DFT results

SiH3Cl* → SiH2Cl* + H* on the Si-terminated CoSi2(111) surface with 3.6 CO/nm² preadsorbed, cell cross-section 1.12 nm^2; harmonic transition-state theory on r²SCAN+rVV10//rev-vdW-DF2 (remark: the same calculation in rev-vdW-DF2 missed its lab check on clean surfaces' barriers; DFT didn't follow the whole path); log10 k_f(200 °C) in s⁻¹ 4.2; log10 k_f(300 °C) in s⁻¹ 5.5; log10 k_f(400 °C) in s⁻¹ 6.5; log10 of the backward rate constant in site⁻¹ s⁻¹ at 300 °C and unit coverages 1.4; log10 of the probability of reaction per impinging gas molecule at 300 °C, provided the layer does not block it -6.5
N2O(ads) → NO(ads) + N(ads) on MeCp-covered Rh(111) (1.9 MeCp/nm²), cell cross-section 1.57 nm^2; harmonic transition-state theory on optB88-vdW//rev-vdW-DF2 (remark: the same calculation in rev-vdW-DF2 missed its lab check on clean surfaces' barriers); log10 k_f(200 °C) in s⁻¹ 8.4; log10 k_f(300 °C) in s⁻¹ 9.1; log10 k_f(400 °C) in s⁻¹ 9.6; log10 of the backward rate constant in site⁻¹ s⁻¹ at 300 °C and unit coverages -5.0; log10 of the probability of reaction per impinging gas molecule at 300 °C, provided the layer does not block it -0.1
reaction Ru(tmm)(CO)3* → Ru(CO)3* + tmm* on Ru(10-15) precovered with 8.9 O per nm², 1.69 nm² cell, tmm: trimethylenemethane; harmonic transition-state theory on optB88-vdW//rev-vdW-DF2 (remark: the same calculation in rev-vdW-DF2 missed its lab check on clean surfaces' barriers; the layer rearranges into a higher form than its reference, and a lower one may exist; an adsorbed state may be short-lived; the layer has a lower arrangement that the search missed; the search may have missed a lower arrangement of the layer; may be too fast, as any rise to the separated fragments isn't counted); log10 k_f(200 °C) in s⁻¹ 3.2; log10 k_f(300 °C) in s⁻¹ 5.1; log10 k_f(400 °C) in s⁻¹ 6.5
c-[CCCH2CH2CCHCH2CH]* + O* → c-[CCCH2CH2CCCH2CH]* + OH* on Ir(100); harmonic transition-state theory on optB88-vdW//rev-vdW-DF2 (remark: the same calculation in rev-vdW-DF2 missed its lab check on barriers); log10 of the forward rate coefficient in s⁻¹ per surface site at 200 °C, for unit coverages of the reactants 1.1; log10 of the forward rate coefficient in s⁻¹ per surface site at 300 °C, for unit coverages of the reactants 3.2; log10 of the forward rate coefficient in s⁻¹ per surface site at 400 °C, for unit coverages of the reactants 4.8; log10 of the backward rate constant in site⁻¹ s⁻¹ at 300 °C and unit coverages -1.3
reaction Al(CH3CH(CH2)CH3)3Cl* + NiCl* → Al(CH3CH(CH2)CH3)2Cl* + Ni(CH3CH(CH2)CH3)Cl* on Al-terminated NiAl(100); harmonic transition-state theory on RPBE//rev-vdW-DF2; log10 of the forward rate coefficient in s⁻¹ per surface site at 200 °C, for unit coverages of the reactants 4.5; log10 of the forward rate coefficient in s⁻¹ per surface site at 300 °C, for unit coverages of the reactants 6.0; log10 of the forward rate coefficient in s⁻¹ per surface site at 400 °C, for unit coverages of the reactants 7.0; log10 of the backward rate constant in site⁻¹ s⁻¹ at 300 °C and unit coverages -0.2
the reaction MoO2I2* → MoOI2* + O* on Mo(321) precovered with 5.4 I per nm², 1.11 nm² cell; harmonic transition-state theory on rev-vdW-DF2 (remark: this method missed its lab check on clean surfaces' barriers; the layer rearranges into a higher form than its reference, and a lower one may exist; the barrier may be far too high, as the path may not begin at the reactant's lowest pose; may be too fast, as any rise to the separated fragments isn't counted); log10 k_f(200 °C) in s⁻¹ 4.5; log10 k_f(300 °C) in s⁻¹ 6.0; log10 k_f(400 °C) in s⁻¹ 7.0
reaction Mo((CH3)3CN)2(N(CH3)2)2* → Mo((CH3)3CN)2(N(CH3)2)* + N(CH3)2* on Si-terminated tetragonal MoSi2(112) precovered with 4.8 Cl per nm², cell cross-section 1.65 nm^2; harmonic transition-state theory on r²SCAN+rVV10//rev-vdW-DF2 (remark: the same calculation in rev-vdW-DF2 missed its lab check on clean surfaces' barriers; the surface itself rearranges; the layer rearranges into a higher form than its reference, and a lower one may exist; may be too fast, as any rise to the separated fragments isn't counted); log10 k_f(200 °C) in s⁻¹ -1.1; log10 k_f(300 °C) in s⁻¹ 1.3; log10 k_f(400 °C) in s⁻¹ 3.0
reaction Ru(CH3C(O)CHC(CH2)O)* → Ru* + CH3C(O)CHC(CH2)O* on Al/Ru-terminated RuAl(110); harmonic transition-state theory on r²SCAN+rVV10//rev-vdW-DF2 (remark: the same calculation in rev-vdW-DF2 missed its lab check on barriers; the saddle has no imaginary mode on a rigid slab; the slab's lower magnetic state isn't used); log10 k_f(200 °C) in s⁻¹ 5.5; log10 k_f(300 °C) in s⁻¹ 6.9; log10 k_f(400 °C) in s⁻¹ 7.8; log10 of the backward rate constant in site⁻¹ s⁻¹ at 300 °C and unit coverages 9.8